Computed values

Crystal  Symmetry  System  Functional  Density of states within about 0.2 eV of the Fermi level [states/eV per atom]  Energy relative to the unstrained cell [meV/atom]  Mean in-plane stress, positive in tension [GPa]
nickeline (NiAs)  P63/mmc  -1% biaxial strain in the (0001) plane  revPBE  0.607  1.683  -1.927